First-principles data

SrCu2O2 (C2/m, #12), (31-1) slab / r²SCAN / surface energy 0.55 J/m²
BiCu2SbS4 (P3m1, #156), (01-13) slab / r2SCAN+D4 / surface energy 0.43 J/m²
LiZn2Be2AlS6 (Pna2_1, #33), (110) slab / r²SCAN / surface energy 0.42 J/m²
Ti3BeGe4Sb2 (P4/nmm), (001) surface / r²SCAN / surface energy 0.88 J/m²
Y3Ge4SiBr (Pmmn, #59), (001) slab / r2SCAN+rVV10 / surface energy 0.22 J/m²
Cd6Te5S (P-421m), (111) surface / r2SCAN+rVV10 (remark: may be polar) / surface energy 0.50 J/m²
Fe6Ga2N (Fm-3m, #225), (211) slab / r²SCAN / surface energy 1.77 J/m²
Cu3CrS4 (P-43m, #215), (111) slab / r²SCAN / surface energy 0.48 J/m²